Calculated properties

TiAuGa2(111) surface [P4/mmm]
functional: DFT-r2SCAN
surface energy: 1.26 J/m2

Sc3GaO6(332) surface [Ia-3]
functional: DFT-r2SCAN
surface energy: 1.20 J/m2

P2H(201) surface [C2/m]
functional: r²SCAN+rVV10
surface energy: 0.20 J/m2

Rb2Te2(10-11) surface [P-62m]
functional: r²SCAN+D3
surface energy: 0.26 J/m2

Ta5Ga3(321) surface [I4/mcm]
functional: DFT-r2SCAN
surface energy: 2.54 J/m2

Sr3Ge2O7(21-1) surface [P2_1/c]
functional: r²SCAN+rVV10
surface energy: 0.96 J/m2

Sr7Pb3N2(120) surface [Pmna]
functional: DFT-r2SCAN
surface energy: 0.72 J/m2

Ni2Zn3Si(211) surface [Fd-3m], ISPIN = 1
functional: DFT-r2SCAN
surface energy: 1.61 J/m2

CuAl2-type dimanganese boride(001) surface
functional: DFT-r2SCAN
surface energy: 2.80 J/m2

PbLa3O6 [R-3], (21-34) surface
functional: DFT-r2SCAN
surface energy: 0.89 J/m2

Ca3MoO6(010) surface [P2_1/c]
functional: DFT-r2SCAN
surface energy: 1.04 J/m2

Ca2In2O5(100) surface [Pnma]
functional: DFT-r2SCAN
surface energy: 1.37 J/m2